First-principles data

At the DFT-HSE06 level, N on O's site with added H near the interface of amorphous HfO2 on amorphous InGaZn4O7 (2.7 Å into the amorphous InGaZn4O7 from interface 1) (remark: one site in one model; a metastable level; the glass itself may hold the carrier; the passivant doesn't stay bonded at the defect; this method missed its lab check) shows an E(+1/0) − EV, with EV of amorphous InGaZn₄O₇ of 0.89 eV. At the DFT-r2SCAN level, near-interface Sn_Zn plus H in an a-Al₂O₃/a-InGaZn₄O₇ stack (in the amorphous InGaZn₄O₇, 6.8 Å away from interface 1) (remark: one site in one model; a metastable level in HSE06; the glass itself may hold the carrier; the same calculation in HSE06 missed its lab check) shows an E(+2/+1) − EV, with EV of amorphous InGaZn₄O₇ of 0.74 eV.